Calculated properties

ordered SrSe₀.₅S₀.₅ in P4/mmm, no. 123, 3/3 superlattice by HSE06@PBE → calculated band gap 3.2 eV
TaCrP₂ in Imm2, no. 44 by PBEsol → calculated band gap 0.0 eV